* clean Si(100)-p(2×2) with buckled dimers, Si atom (in C4H13N2Si; bonded to H and 2 N, and to Si of the surface) of reacted SiH(NMe2)3 (split into C4H13N2Si (on Si) and C2H6N (on Si)), adsorbed at an areal density of 0.85/nm²: PBEsol ΔSCF on r2SCAN+rVV10 geometries (remark: its lab check passed, but had no case like this; other products may be lower) core-level Si 2p3/2 binding energy (from the vacuum level of the adsorbate-free surface, calibrated to one measured line) 106.10 eV, core-level Si 2p3/2 binding-energy shift (relative to the substrate's own line) 1.76 eV
* SiO2(101) (α-cristobalite, single SiOH: 4.9 nm⁻²), surface Si atom (bonded to 3 O, and to O of the adsorbate; 1.4 Å below the adsorbate-free surface's top heavy atom) beside the adsorbed product of the step OH* + MeSO3H → O3SMe* + H2O, adsorbed at an areal density of 0.61/nm²: r2SCAN ΔSCF on r2SCAN+rVV10 geometries (remark: its lab check passed, but had no case like this; the product may have lower forms) core-level Si 2p3/2 binding energy (from the vacuum level of the adsorbate-free surface, calibrated to one measured line) 109.08 eV, core-level Si 2p3/2 binding-energy shift (relative to the substrate's own line) 0.44 eV, initial-state part of the Si 2p3/2 shift (relative to the substrate's own line) 0.47 eV, final-state (screening) part of the Si 2p3/2 shift (relative to the substrate's own line) -0.03 eV